Crystal & Case & Functional & Remark & Closest C-Si separation at the solute atom [Å] & Closest C-Mo separation at the solute atom [Å] & net Bader charge of the C solute [e] & Voronoi volume V$_V$ of solute C [Å³] \\
\hline
C-for-Si substitution at the commensurate interface of tetragonal MoSi$_2$(110) with two-layer graphene & most stable site, one solute atom per 0.71 nm², matched at 4:13 surface cells, rotated by 13.9°, graphene strained by 2.1% and 1.8% & r2SCAN+rVV10 & an idealized interface, with no sites tried inside the graphene & 1.85 & 2.12 & -1.67 & 14.9 \\